Simulation summary

With r2SCAN+rVV10, we obtain for a surface Ru atom (bonded to O and 9 Ru, and to B of the adsorbate; 1.1 Å below the adsorbate-free surface's top heavy atom) beside intact adsorbed BH3 on Ru(0001)-(2×2) with 0.25 ML of O in hcp sites (coverage 0.99 per nm²) (remark: at best metastable, as a reacted form is lower) a bond length Ru-O of 2.04 Å, a shortest bond length Ru-Ru of 2.60 Å, a longest bond length Ru-Ru of 2.82 Å and a bond length Ru-B (to the adsorbate) of 2.17 Å.